Simulation summary

| Formula | Space group | Method | Result |
|---|---|---|---|
| ordered Sr2SnSb1.5P0.5 | No. 8 | HSE | mean nearest-neighbour distance of Sb 2.868 Å; mean nearest-neighbour distance of P 2.697 Å |
| BiSbOS2 | Cmc21 | r²SCAN | mean nearest-neighbour distance of Sb 2.165 Å |
| Hf4Ni4BiSb3 | Fmm2 | r²SCAN+D3(BJ) | mean nearest-neighbour distance of Sb 2.585 Å |
| Al8As7B2P2Sb | No. 6 | r²SCAN | mean nearest-neighbour distance of Sb 2.257 Å; mean nearest-neighbour distance of As 2.347 Å |
| BiSb3S2Se2Te2 | Pm | HSE06+D3 | mean nearest-neighbour distance of Sb 2.646 Å; mean nearest-neighbour distance of Bi 2.701 Å |